SnGeSb4Te8 (C2/m, #12), freestanding sheet, 2-layer | HSE06@PBE | calculated direct gap Eg,dir: 0.586 eV
zinc-blende aluminium arsenide (1 1 0) surface, thickness t = 12.0 Å | r2SCAN | calculated direct gap Eg,dir: 1.947 eV; vs expt.: bulk AlAs (F-43m): smallest direct gap = 3.13 eV